{"formula": "ferrous pyrophosphate", "sg": "P2_1/c", "case": "(010)-oriented surface, 9.8 Å film", "xc": "HSE06", "E_surf [J m⁻²]": 0.53}
{"formula": "In3Pd2Ca3Ge", "sg": "P-62m", "case": "(10-10)-oriented surface, 13.1 Å film", "xc": "PBEsol", "E_surf [J m⁻²]": 0.94}
{"formula": "MoW2ZrN2", "sg": "P4mm", "case": "(110)-oriented surface, 6.4 Å film", "xc": "r2SCAN", "E_surf [J m⁻²]": 1.99}
{"formula": "Co7Nb2", "sg": "C2/m", "case": "(001)-oriented surface, 11.7 Å film", "xc": "PBEsol", "E_surf [J m⁻²]": 2.78}